Calculated properties

DFT (PBE) predicts that SnNb2O6 (space group C2/c) has a magnetic moment of 0.00 μB per atom.
r2SCAN meta-GGA gives FGd3O4 (space group R-3m) a magnetic moment of 0.00 μB per atom.
r2SCAN meta-GGA predicts that BeCaO2 (space group P21/c) has a magnetic moment of 0.00 μB per atom.
r2SCAN meta-GGA predicts that AlPt2Sc (space group Pnma) has a magnetic moment of 0.00 μB per atom.
r²SCAN+rVV10 predicts that AgCdSe2Tl (space group P21/m) has a magnetic moment of 0.00 μB per atom.
r2SCAN meta-GGA predicts that Li3N4Ni4Sr3 (space group Immm) (remark: the magnetic order is undecided) has a magnetic moment of 0.00 μB per atom.
r2SCAN meta-GGA predicts that LiLaMgAg (space group F-43m) has a magnetic moment of 0.19 μB per atom.
r2SCAN meta-GGA predicts that Li6BeSiH4 (space group I4/mmm) has a magnetic moment of 0.00 μB per atom.
r²SCAN+U gives CrLiMg6O8 (space group P4/mmm) a magnetic moment of 0.00 μB per atom.
r2SCAN meta-GGA gives CsN5 (space group I4cm) a magnetic moment of 0.00 μB per atom.
r2SCAN meta-GGA predicts that Ca2GaIr3 (space group P63/mmc) has a magnetic moment of 0.00 μB per atom.
r2SCAN meta-GGA predicts that Fe8Ni4Y (space group I4/mmm) has a magnetic moment of 1.91 μB per atom.
r²SCAN+U predicts that Cl6KMnTl (space group I-4) has a magnetic moment of 0.00 μB per atom.
r²SCAN+rVV10 predicts that InScSe2 (space group R-3m) has a magnetic moment of 0.00 μB per atom.
r2SCAN meta-GGA gives LiLuPb (space group Pnma) a magnetic moment of 0.00 μB per atom.
r2SCAN meta-GGA predicts that Gd2Na4O5 (space group I4/mmm) has a magnetic moment of 0.00 μB per atom.